At the GGA-PBEsol level, Na<sub>4</sub>RaP<sub>2</sub> (#166) shows an electron effective mass of 0.10 m0.
According to PBEsol+U, ZnIn<sub>2</sub>SeS<sub>3</sub> (#8) has an electron effective mass of 0.16 m0.
At the SG4 level, Cs<sub>3</sub>KGaI<sub>5</sub> (#1) (remark: doubtful) shows an electron effective mass of 0.75 m0.
At the LDA level, SrPtO3 (Cmcm) shows an electron effective mass of 1.22 m0.
According to r²SCAN, Sc<sub>2</sub>Ga<sub>2</sub>AlN<sub>5</sub> (#160) has an electron effective mass of 0.52 m0.
According to LDA, PbHgSTe (Pmm2) has an electron effective mass of 0.31 m0.
According to HSE, InGa<sub>5</sub>NP<sub>4</sub>As (#146) has an electron effective mass of 0.11 m0.
According to optPBE-vdW, YTeH (P63/mmc) has an electron effective mass of 0.39 m0.
According to HSE06+D3(BJ), ZnSiSe<sub>3</sub> (#148) has an electron effective mass of 0.39 m0.
At the mBJ level, Ga2Al2NP3 (C2) shows an electron effective mass of 0.28 m0.
According to r²SCAN, Hf<sub>2</sub>CN<sub>4</sub> (#164) has an electron effective mass of 0.90 m0.
According to HSE06+D3(BJ), Al4S2SeTe (R3m) has an electron effective mass of 0.44 m0.
At the PBEsol+D3(BJ) level, SrCdS<sub>2</sub>O<sub>8</sub> (#148) shows an electron effective mass of 0.57 m0.
At the HSE level, ZrPt3S8 (P-3m1) shows an electron effective mass of 0.61 m0.
According to r²SCAN, NaICl2 (R-3m) has an electron effective mass of 1.14 m0.
According to r²SCAN+D3(BJ), MgZn<sub>2</sub>S<sub>2</sub>Se (#119) has an electron effective mass of 0.20 m0.